formula & system & method & remark & result \\
\hline
oxygen vacancy near the a-Al2O3/a-SiO2 interface & 0.5 Å into the amorphous SiO2 from interface 1, total charge 0, reaction: the O vacancy + H2 → 2 H on its cations & HSE & one path at one site in one model; not checked against measurements & forward barrier height 2.44 eV; Ea,rev 2.76 eV; energy of reaction (final minus initial state) -0.31 eV \\
gallium arsenide & tungsten atom occupying a gallium lattice site, charge 0, spin 1/2, about D2d symmetry, nucleus: Ga with 4 As at 2.45 to 2.47 Å, 4.02 Å from the atom with the most spin, mean of 4 alike & PBEsol on HSE06 geometries & the ground state is unsure & Voronoi atomic spin population ρ 0.025 electrons \\